DFT results

Within LAK, InAl2Ga2BP6 [No. 8] (remark: doubtful: it includes the strain energy of another functional's geometry) is found to have a mixing enthalpy with respect to Cm InGa4BP6 and Cm InAl4BP6 of -2.929 meV/atom. Within HSE06, InAl3GaBP6 [No. 8] is found to have a mixing enthalpy with respect to Cm InGa4BP6 and Cm InAl4BP6 of 0.862 meV/atom.